Simulation summary

crystal & symmetry & case & theory & remark & vacuum work function [eV] \\
\hline
Hf-Mn-Ag compound Hf$_3$Mn$_2$Ag & P4/mmm, #123 & (110) surface, t$_{film}$ = 4.4 Å & r²SCAN & doubtful & 3.93 \\
Ta8Mo & I4/mmm & (110) surface, 13.9 Å film & SG4 & - & 4.74 \\
titanium germanide (TiGe$_2$) & P6$_2$22, #180 & (11$\bar{2}$0) surface, t$_{film}$ = 10.6 Å & DFT-LDA & - & 4.03 \\
scandium platinum aluminum germanide (Sc$_2$Pt$_4$AlGe) & Amm2, #38 & (010) surface, t$_{film}$ = 3.5 Å & r²SCAN+SOC & - & 3.15 \\
iridium zinc germanide (IrZn$_2$Ge) & - & (0001) thin film, ~8 Å thick, indexed on the ordered crystal's axes, outermost Zn replaced by Hg & DFT-LDA & - & 5.42 \\
HfAuAg & P4/nmm & (100) surface, 8.6 Å film & r²SCAN & - & 3.69 \\
Fe-Pt-Pd-Ni compound Fe$_4$Pt$_2$Pd$_2$Ni & - & (100) thin film, ~11 Å thick, indexed on the ordered crystal's axes, outermost Pd replaced by Co & r²SCAN & - & 4.43 \\
La-Pd-Ga-Al compound LaPdGaAl$_2$ & - & (100) thin film, approximately 9 Å in thickness, {100}-oriented in the parent tetragonal frame, thallium in place of the outermost aluminum & HSE & - & 4.04 \\
La-Ru-Zn compound La$_6$Ru$_2$Zn & C2/m, #12 & (010) surface, t$_{film}$ = 10.5 Å & optB88-vdW & - & 2.26 \\
silver copper gallium sulfide (AgCu$_2$GaS$_4$) & Pmn2$_1$, #31 & (110) surface, t$_{film}$ = 9.7 Å & GGA-PBEsol & - & 5.78 \\
Co-Cu-Al compound CoCu$_2$Al & R3m, #160 & (11$\bar{2}$0) surface, t$_{film}$ = 5.2 Å & GGA-PBEsol & - & 4.33 \\
gold zinc germanide (Au$_4$ZnGe) & Fddd, #70 & (010) surface, t$_{film}$ = 6.7 Å & vdW-DF2 & - & 5.17 \\